DFT results

## orthorhombic CuCsO2 (Cmcm)
HSE06 hybrid DFT results
total magnetic moment per atom: 0.00 μB/atom

## orthorhombic MoYB4 (Pbam)
r2SCAN+rVV10 results
total magnetic moment per atom: 0.00 μB/atom

## cubic SnDy3C (Pm-3m)
r2SCAN meta-GGA results
remark: 4f moments left out
total magnetic moment per atom: 0.00 μB/atom

## Ag3Au2Sn (R32)
r2SCAN meta-GGA results
total magnetic moment per atom: 0.00 μB/atom